Simulation summary

Task: estimate the LAK on r2SCAN geometries result for an O atom (bonded to 1 Ga and 2 Zn; 2.41 Å from the defect) at interstitial H (charge -1; as a hydroxyl; nearest metals Zn at 2.3 Å, Ga at 2.3 Å, Ga at 2.5 Å, Ga at 3.2 Å and Zn at 3.3 Å) in amorphous Ga-Zn oxide (Ga:Zn = 1:1) (remark: such values missed their lab check; a learned potential made the glass; it may ionize in a larger cell; metals trap two of the electrons, and in HSE06 such forms are almost never as stable as charge +1; includes a lasting rearrangement of the glass).
Answer: ¹⁷O NMR quadrupolar coupling parameter C_Q 5.56 MHz